Calculated properties

Compound & System & Method & Remark & Result \\
\hline
bare Ru(0001) & C atom (in C3H7Cl2Si; bonded to 3 H and C) of reacted Si(nPr)Cl3 (split into C3H7Cl2Si (on Ru) and Cl (on Ru)), coverage 0.99 per nm² & r²SCAN on r²SCAN+rVV10 geometries & other products may be lower & ground-state Bader charge of C 0.02 e \\
amorphous SiO₂ with 4.1 OH groups/nm² & C atom (bonded to 3 H and Al; one of 2 alike) of intact adsorbed AlMe2Cl, 0.69 nm⁻² coverage & r²SCAN on r²SCAN+rVV10 geometries & one small patch, and a learned potential made the glass; the surface is metastable, as it has a lower form & ground-state Bader charge of C -0.74 e; atoms-in-molecules (AIM) charge on C with the core vacancy present and its charge counted -1.38 e; core-hole-induced increase in the adsorbate's Bader electron count (overestimates CT) 0.06; full span of initial-state C 1s XPS shifts within the set of like atoms (highest − lowest) 0.11 eV \\
bare Si(100) in the p(2×2) buckled-dimer reconstruction & C atom (bonded to 2 O and C, and to Si of the surface) of intact adsorbed EtCOOH, 0.85 nm⁻² coverage & r²SCAN on r²SCAN+rVV10 geometries & - & ground-state Bader charge of C 0.54 e; atoms-in-molecules (AIM) charge on C with the core vacancy present and its charge counted -0.25 e; core-hole-induced increase in the adsorbate's Bader electron count (overestimates CT) 0.47 \\
Mo(110) (clean surface) & C atom (bonded to H and 2 C, and to Mo of the surface; C-C 1.45 Å, C-surface Mo 2.20 Å; one of 3 alike) of intact adsorbed aniline, 0.89 nm⁻² coverage & r²SCAN on r²SCAN+rVV10 geometries & - & ground-state Bader charge of C -0.12 e; atoms-in-molecules (AIM) charge on C with the core vacancy present and its charge counted -1.24 e; core-hole-induced increase in the adsorbate's Bader electron count (overestimates CT) 0.85; full span of initial-state C 1s XPS shifts within the set of like atoms (highest − lowest) 0.25 eV \\